MgBaB2O5 [C2, monoclinic], -1% biaxial strain parallel to (100); hybrid DFT (HSE06); largest Ba–ligand distance in the first coordination shell 3.044 angstrom; out-of-plane strain normal to (100) 0.725 %
CaSr2BaO4 [Cmmm, orthorhombic], -0.8% biaxial strain parallel to (001); DFT (r2SCAN); largest Ba–ligand distance in the first coordination shell 2.685 angstrom; out-of-plane strain normal to (001) 0.583 %
Cu3BaO4 [Cmmm, orthorhombic], +1% biaxial strain parallel to (010); DFT (r2SCAN); largest Ba–ligand distance in the first coordination shell 2.828 angstrom; out-of-plane strain normal to (010) -0.491 %
BaBi2O4 [C2/m], -1.2% biaxial strain in the (100) plane; r2SCAN+D3(BJ); largest Ba–ligand distance in the first coordination shell 2.942 angstrom; out-of-plane strain normal to (100) 0.715 %
In3MgBa2 [Cm, monoclinic], -1.5% biaxial strain parallel to (001); DFT (r2SCAN); largest Ba–ligand distance in the first coordination shell 4.457 angstrom; out-of-plane strain normal to (001) 0.908 %
CuSrBaAs2 [Cmc21, orthorhombic]; DFT (PBEsol); largest Ba–ligand distance in the first coordination shell 3.874 angstrom
Mg2Sr3BaAs4 [Cm, monoclinic], -0.75% [001] uniaxial strain; DFT (r2SCAN); largest Ba–ligand distance in the first coordination shell 3.443 angstrom; strain averaged over the two transverse directions 0.222 %
Ti2Ba3O7 [Fmm2, orthorhombic], -1.5% [010] uniaxial strain; DFT (r2SCAN); largest Ba–ligand distance in the first coordination shell 2.981 angstrom; strain averaged over the two transverse directions 0.609 %
ZnBaTe2O7 [Ama2, orthorhombic]; DFT (r2SCAN); largest Ba–ligand distance in the first coordination shell 3.016 angstrom
BaSrCaFeO5 [Imm2], at 2 GPa; DFT (PBEsol); largest Ba–ligand distance in the first coordination shell 2.872 angstrom; volumetric change -1.615 %